According to r²SCAN+rVV10, Ti5Mo3 in Pmm2, no. 25 has a net magnetic moment of 0.00 μB per atom.

At the r²SCANh level, Al2SiSe in I-42d, no. 122 shows a net magnetic moment of 0.00 μB per atom.